Calculated properties

Q: What does r2SCAN give for TiTa2VC4 (P2/m)?
A: The formation enthalpy is -0.7 eV atom⁻¹.

Q: What does HSE06 give for SrCu2GaF8 (P-1)?
A: The calculated bandgap Eg for a single spin orientation is 4.95 eV.